Calculated properties

Task: estimate the HISS result for As on Si's site next to a vacancy of O in α-quartz SiO2 (space group P3221) (net spin 0 μB at charge +1 and 1 μB at charge 0, in a metastable form at charge 0) (remark: one vibration describes it poorly; from an extrapolated curve; such values missed their lab check).
Answer: Huang-Rhys parameter for charge state 0, from the relaxed geometry of charge state +1 210

Q: What does DD-r2SCAN give for a silver interstitial in monoclinic HfO2 (spin-polarized, total moment 1 μB at charge state +2 and 0 μB at charge state +1) (remark: one vibration describes it poorly; such values missed their lab check)?
A: The Huang-Rhys parameter for charge state +2, from the relaxed geometry of charge state +1 is 89, the effective phonon energy at charge +2, +2/+1 configuration coordinate is 14 meV, the Huang-Rhys parameter for charge state +1, from the relaxed geometry of charge state +2 is 83, the effective phonon energy at charge +1, +2/+1 configuration coordinate is 16 meV and the PL band width W(0 K) for electron capture by the +2 state is 0.41 eV.